Computed values

When rhombohedral AgPt₃Ca₄ (R3̄m) is calculated with r2SCAN meta-GGA, the formation energy is -0.80 eV/atom.
When tetragonal AgMgY₂ (P4/mmm) is calculated with r2SCAN meta-GGA, the formation energy is -0.18 eV/atom.
When hexagonal Ag₂Mg₃Y₃ (P6̄2m) is calculated with r2SCAN meta-GGA, the formation energy is -0.18 eV/atom.
We ran r2SCAN meta-GGA on orthorhombic Ag₅RuLa₆ (Cmmm) and found that its formation energy is -0.26 eV/atom.
When orthorhombic ZnCa₃O₄ (Pmn2₁) is calculated with r2SCAN meta-GGA, the formation energy is -2.70 eV/atom.
We ran r2SCAN meta-GGA on tetragonal Rh₉FeTi₂ (P4/mmm) and found that its formation energy is -0.48 eV/atom.
We ran r2SCAN meta-GGA on tetragonal AuBi₅Na₂O₁₁ (P4/mbm) and found that its formation energy is -1.14 eV/atom.
When orthorhombic AuPd₅Sc₆ (Cmmm) is calculated with r2SCAN meta-GGA, the formation energy is -0.90 eV/atom.
When hexagonal GaZnMg₁₄ (P6̄m2) is calculated with r2SCAN meta-GGA, the formation energy is -0.01 eV/atom.
We ran r²SCAN+rVV10 on SrAcAgTe3 (P21/m) and found that its formation energy is -1.47 eV/atom.
When tetragonal Mn₅NbSc₂B₂ (P4/mbm) is calculated with r2SCAN meta-GGA, the formation energy is -0.24 eV/atom.
We ran r²SCAN+rVV10 on orthorhombic La₄As₂S₉ (Pbcn) and found that its formation energy is -1.78 eV/atom.
When EuSbO2Br (Cmcm) is calculated with r2SCAN meta-GGA, the formation energy is -2.16 eV/atom.
We ran r²SCAN+U+rVV10 on TlSr2MnCl8 (P2/m) and found that its formation energy is -1.94 eV/atom.
We ran r2SCAN meta-GGA on tetragonal SnCuCa₂ (P4/mmm) and found that its formation energy is -0.36 eV/atom.
We ran r2SCAN meta-GGA on Y3Mg2Au4 (Amm2) and found that its formation energy is -0.82 eV/atom.
When AuTe2Se (C2/m) is calculated with r²SCAN+rVV10, the formation energy is 0.00 eV/atom.
When trigonal NbTaBaS₆ (P3) is calculated with r²SCAN+rVV10, the formation energy is -1.38 eV/atom.
We ran r2SCAN meta-GGA on trigonal Rh₂CoSc₃ (P3̄m1) and found that its formation energy is -0.81 eV/atom.
When La3Cu3Ga8 (Immm) is calculated with r2SCAN meta-GGA, the formation energy is -0.51 eV/atom.
We ran r2SCAN meta-GGA on orthorhombic AuPdLaSr (Amm2) and found that its formation energy is -0.79 eV/atom.
We ran r2SCAN meta-GGA on TiCu3Zn4 (P4/mmm) and found that its formation energy is -0.11 eV/atom.
When monoclinic ZrSc₂ (C2/m) is calculated with r2SCAN meta-GGA, the formation energy is 0.01 eV/atom.
We ran r2SCAN meta-GGA on tetragonal AgKH₂ (I4̄2d) and found that its formation energy is -0.12 eV/atom.
We ran r²SCAN+U+rVV10 on rhombohedral Mn₃ZnO₇ (R3̄) and found that its formation energy is -1.81 eV/atom.
We ran r2SCAN meta-GGA on weberite InCuNa₂F₇ and found that its formation energy is -2.63 eV/atom.
We ran r2SCAN meta-GGA on tetragonal IrTi₃Sr₄O₁₂ (P4/m) and found that its formation energy is -3.06 eV/atom.
When monoclinic HfCu₂TeS₂ (C2/m) is calculated with r2SCAN meta-GGA, the formation energy is -0.86 eV/atom.
We ran r²SCAN+U on BiCoPdO6 (P-31c) and found that its formation energy is -0.88 eV/atom.
When ScZr2PdCu2Al3 (Amm2) is calculated with r2SCAN meta-GGA, the formation energy is -0.61 eV/atom.
We ran r2SCAN meta-GGA on tetragonal SnCuRh₂ (P4/mmm) and found that its formation energy is -0.27 eV/atom.
When trigonal Cu₂RuZr₃ (P3̄m1) is calculated with r2SCAN meta-GGA, the formation energy is -0.31 eV/atom.